* aqueous-phase [TeO(C₂H₃O₂)₂(OH)₃]−, octahedral, singlet, ligand bound by 2 carboxyl O; ligand, in any protonation state: acetate: B3LYP-D4/C-PCM with no outer waters minimum Te–O_carboxyl bond distance 2.117 Å, largest distance from Te to a coordinated carboxyl O atom 2.150 Å, bond distance between tellurium and the oxo oxygen 1.837 Å, shortest bond distance r(Te–OH) 1.956 Å, length of the longest tellurium–hydroxide bond 1.982 Å